Computed values

Measurements on MgSeO4 (phase not stated) find a formation enthalpy of -968.51 kJ/mol (298 K). At the HSE06 level, magnesium selenate [Pmn2<sub>1</sub>] (remark: doubtful: it includes the strain energy of another functional's geometry) shows a heat of formation of -1.45 eV atom⁻¹. At the PBEsol level, Al3 Ir2 Lu1 [P6/mmm] shows a bulk modulus K of 158 GPa.